Calculated properties

DFT-PBEsol run on sodium indium selenide NaInSe₂ (R3̄m), (112̄0) facet, film thickness 7.9 Å finished: surface energy = 0.3 J/m²
DFT-PBE run on FeB-type TiSi, (100) facet, film thickness 9.8 Å finished: surface energy = 2.3 J/m²
r2SCAN+SOC run on Ti-Mo compound TiMo (Cmmm), (010) facet, film thickness 7.0 Å finished: surface energy = 2.4 J/m²
PET-OMat-S (machine-learned potential) run on B2 RuAl (Pm-3m), (110) surface, 4.2 Å film finished: surface energy = 2.2 J/m²